Crystal; Symmetry; System; Theory; Remark; Surface energy [J m-2]
tetragonal InScYN₃(110) slab; I4mm, No. 107; film 4.7 angstroms in thickness; LDA; doubtful: it includes the strain energy of another functional's geometry; 1.15
hexagonal ordered Hf₀.₅Zr₀.₅N(112̄0) slab; P6̄m2, No. 187; film 6.3 angstroms in thickness; PET-OMAD-S (machine-learned potential); -; 2.48
galena (PbS); Fm3̄m, No. 225; (001) surface plane, film 8.9 angstroms in thickness; WC; doubtful: it includes the strain energy of another functional's geometry; 0.37
orthorhombic Ag₂Se(001) slab; P2₁2₁2₁, No. 19; film 15.4 angstroms in thickness; r2SCAN; doubtful: it includes the strain energy of another functional's geometry; 0.42
Pb3S2Se; P-3m1; (10-10) surface, 14.6 Å film; SevenNet-0 (machine-learned potential); -; 0.26
monoclinic AgSc₂NaO₄(010) slab; C2/m, No. 12; film 8.0 angstroms in thickness; LDA; doubtful: it includes the strain energy of another functional's geometry; 1.44
monoclinic Sn₂Ni₃Sb₂(110) slab; C2/m, No. 12; film 11.3 angstroms in thickness; vdW-DF-cx; doubtful: it includes the strain energy of another functional's geometry; 1.17
cubic Na₂S(111) slab; -; film 15.1 angstroms in thickness; PBE+D3; doubtful: it includes the strain energy of another functional's geometry; 0.45
orthorhombic ordered Hf₀.₅Ti₀.₅Si₂(010) slab; Amm2, No. 38; film 7.2 angstroms in thickness; LDA; doubtful: it includes the strain energy of another functional's geometry; 2.37
RuO2; P42/mnm; (001) surface, 9.4 Å film; MACE-MPA-0 (machine-learned potential); -; 1.67
SnSiO4; C2221; (110) surface, 10.2 Å film; SevenNet-0 (machine-learned potential); -; 0.46
Cs2BrI; P4/mmm; (110) surface, 15.5 Å film; MACE-MPA-0 (machine-learned potential); -; 0.15
L10 PtPd(101) slab; -; film 13.5 angstroms in thickness; EAM (force field); -; 1.90
rhombohedral ordered Hg₀.₈Zn₀.₂Se(112̄0) slab; R3m, No. 160; film 4.3 angstroms in thickness; RPBE; doubtful: it includes the strain energy of another functional's geometry; 0.11
orthorhombic ordered Ta₀.₅Nb₀.₅P(100) slab; Imm2, No. 44; film 9.9 angstroms in thickness; PET-OMat-S+D3(BJ) (machine-learned potential); -; 3.35
NiCuAl; F-43m; (110) surface, 5.9 Å film; PBE; -; 1.19